Computed values

Q: What does TASK on r2SCAN+rVV10 geometries give for a tetragonal P4mm PbZr0.5Ti0.5O3(001) ferroelectric capacitor with Au(001) electrodes under short-circuit boundary conditions (16 cation planes thick, ending in (Zr,Ti)O2 below and PbO above, ordered alloy, fcc Au strained to fit the film, abrupt single-domain model, polarized away from the top interface) (remark: the same calculation in HSE06 missed its lab check; sensitive to the k-mesh)?
A: The electron barrier Φ_e at the interface with negative bound polarization charge is 2.78 eV, the Φ_n (P pointing toward the interface) is 0.90 eV, the hole barrier height for polarization directed away from the interface is 0.65 eV and the p-type SBH (polarization into the interface) is 2.53 eV.

Task: estimate the spin-polarized r2SCAN+rVV10 on geometries relaxed without spin result for (0001)-oriented wurtzite ZnO between short-circuited nitrogen-terminated VN(111) electrodes (single-domain film of 8 cation layers, sharp interfaces, rocksalt VN electrodes strained to the film lattice) (remark: the same calculation in HSE06 missed its lab check; an electrode reconstructed; a band edge is near the Fermi level in r2SCAN+rVV10, so carriers may spill into the film).
Answer: electron barrier Φ_e at the interface with negative bound polarization charge 1.11 eV, Φ_n (P pointing toward the interface) 0.41 eV, hole barrier height for polarization directed away from the interface 0.08 eV and p-type SBH (polarization into the interface) 0.78 eV